r2SCAN+SOC gives the (11-20) ZrAuGa surface in P6_3mc, No. 186 (thickness t = 4.4 Å) (remark: doubtful: it includes the strain energy of another functional's geometry) a surface energy of 1.6 J/m2.
GFN1-xTB (tight binding) predicts that TiSe2S in P21/m has a volume of 18 Å³/atom.
r2SCAN+rVV10 gives the neutral Zr vacancy in Zr2TiGeO8 in C2/m, No. 12 (36 atoms per supercell) a net spin moment of the cell of 4 μB and a largest spin moment on one atom of 0.612 μB.
HSE06 predicts that H substituting for O (site 2 of 5) in SiO2 in Cmc21 (1 in 16) has a substitution energy of 6.9 eV.
r2SCAN predicts that the (010) ordered Hf0.5Zr1.5S3 surface in C2/m, No. 12 (thickness t = 16.0 Å) has a density of states within about 0.2 eV of the Fermi level of 0.388 states/eV per atom.
M06-SX predicts that Cd3ZnHg2O6 in C2/m, No. 12 has a calculated band gap of 2.1 eV.
LDA predicts that ordered Mg0.25Zn0.625Cd0.125Se in P1, No. 1 (near configuration) (remark: doubtful: it includes the strain energy of another functional's geometry) has an interaction energy of the pair (negative for attraction) of -0.060 eV.
PBEsol predicts that the (110) VCo8 surface in I4/mmm, No. 139 (thickness t = 20.9 Å) (remark: doubtful) has a work function of 4.7 eV.
MACE-MPA-0 (machine-learned potential) predicts that NbMoW2 in Imm2 has a volume of 16 Å³/atom.
PBEsol predicts that the (110) inverse Heusler Fe2CoSi surface in F-43m, No. 216 (thickness t = 3.9 Å) has a surface energy of 2.6 J/m2.
vdW-DF2 gives a substitutional Cu impurity at the Pd site (next to 8 Pd and 4 Sc) in ScHfPd6 in P4/mmm, No. 123 (1/24 substitution) (remark: doubtful: it includes the strain energy of another functional's geometry) a substitution energy of 0.6 eV.
DD-r2SCANH predicts that ZnInAlTe4 in I-4, No. 82 has a calculated widest gap near the Fermi level of 2.197 eV and a calculated gap between filled and empty levels of 2.197 eV.
LDA gives the (001) TiCuB surface in Cmcm, No. 63 (thickness t = 4.5 Å) a density of states within about 0.2 eV of the Fermi level of 0.651 states/eV per atom.
r2SCAN gives CaPtZn3 in Cmcm, No. 63 a formation energy of -0.5 eV/atom.
LDA predicts that ordered YCd0.5Mg0.25Zn0.25AsO in I-42m, No. 121 (remark: doubtful: it includes the strain energy of another functional's geometry) has a formation energy of -2.0 eV/atom.
BEEF-vdW predicts that the (100) surface of Pd8SnSb2 in C2/m (13.8 Å film) has a work function of 4.8 eV.
r2SCAN gives a neutral Na vacancy (site 1 of 5) in Na4NiTeO6 in P-1 (48-atom cell) a calculated widest gap near the Fermi level of 2.089 eV and a calculated gap between filled and empty levels of 0.036 eV.
PBEsol predicts that MgSc5Ir4 in P4/mmm, No. 123 has a lowest optical phonon at the zone centre (negative if imaginary) of 42.10 cm⁻¹.
HSEsol gives the (100) CsKS surface in P4/nmm, No. 129 (thickness t = 12.6 Å) (remark: doubtful: it includes the strain energy of another functional's geometry) a surface energy of 0.3 J/m2.
r2SCAN+SOC predicts that a substitutional Ti impurity at the vanadium site in VW2B2 in P4/mbm, No. 127 (1/6 substitution) has a density of states within about 0.4 eV of the Fermi level of 0.409 states/eV per atom.
r2SCAN predicts that In7PbO12 in P1, No. 1 (near configuration) (remark: doubtful: the reference from which the result counts may be unsound) has an interaction energy of the pair (negative for attraction) of -0.485 eV.
r2SCAN gives Al substituting for Pt (8-fold site) in Pt2AuZn7 in P3m1 (1 in 6) a lattice constant a of 4.297 Å, a lattice constant c of 10.26 Å, a mean distance from the doped site to its 8 nearest neighbours of 2.684 Å and a change in volume per atom of 0.909 %.
LDA predicts that ZrHf2Se5S in Cm (remark: doubtful) has a mean electron effective mass of 0.46 m_e.
HSEsol gives ordered Sr0.5Ca0.5Ag2GeS4 in P222, No. 16 an onset of strong absorption (10 per μm) of 3.197 eV, a reflectance at 589 nm of 20.63 %, a refractive index at 589 nm of 2.664, an extinction coefficient at 589 nm of 0.013, a refractive index at 193 nm of 2.432 and an extinction coefficient at 193 nm of 1.520.